First-principles data

TASK gives a Si dangling bond (backed by three O) with added O near the interface of SiO2 on the polar faces of 4H-SiC (4.6 Å into the amorphous SiO2 from interface 1, the Si face, (0001), of 4H-SiC against SiO2) (remark: one site in one model; a lower structure may be missing; the passivant also bonds to other atoms; the same calculation in HSE06 missed its lab check) a (0/-1) charge transition level above the VBM of 4H-SiC of 0.27 eV.